Simulation summary

CHGNet 0.3.0+D3(BJ) (machine-learned potential) gives InGa3P3As (space group R3m) (-1% biaxial strain in the (0001) plane) a volume of 21.7 Å³ per atom.
DFT-LDA gives ZrNi6Al (space group P4/mmm) (at 16 GPa) a volume of 10.7 Å³ per atom.
GGA-PBEsol predicts that rhombohedral sodium hydrogen sulfide (space group #160) has a volume of 16.6 Å³ per atom.
CHGNet 0.3.0 (machine-learned potential) predicts that MoTaO4 (space group P-421m) (remark: doubtful: it relaxed to a cell whose proportions differ from the given one's by over 8%) has a volume of 12.5 Å³ per atom.
GGA-PBEsol gives tetragonal Y$_2$Sc$_4$In$_2$PN (space group #139) a volume of 21.4 Å³ per atom.
HISS predicts that trigonal Mg$_2$Zn$_4$Se$_5$Te (space group #156) has a volume of 24.9 Å³ per atom.
r2SCAN+D3(BJ)-ATM predicts that cubic RbGaH$_4$ (space group #216) has a volume of 17.4 Å³ per atom.
GFN1-xTB (tight binding) gives trigonal Ga$_5$AlP$_4$As$_2$ (space group #156) a volume of 23.9 Å³ per atom.
GGA-PBEsol predicts that monoclinic ordered InP$_{0.8}$Sb$_{0.2}$ (space group #8) has a volume of 27.0 Å³ per atom.
PBEsol+D3 gives MgCdSSe (space group P3m1) (-1.5% biaxial strain in the (0001) plane) a volume of 24.4 Å³ per atom.
r2SCAN meta-GGA gives MgAl2Se4 (space group I-42m) a volume of 25.3 Å³ per atom.
HSE06 hybrid DFT predicts that orthorhombic ordered LaZn$_2$Al$_{0.5}$Ga$_{1.5}$ (space group #21) has a volume of 19.9 Å³ per atom.